{"compound": "AlCl2 on Al-terminated Al3Ta(110)", "method": "rev-vdW-DF2", "shortest adsorbate-to-substrate Al–Ta bond distance [Å]": 2.61, "shortest Al(adsorbate)–Al(surface) bond length [Å]": 2.91, "shortest adsorbate-to-substrate Cl–Al bond distance [Å]": 2.59, "maximum Al–Cl bond distance in the adsorbate [Å]": 2.24}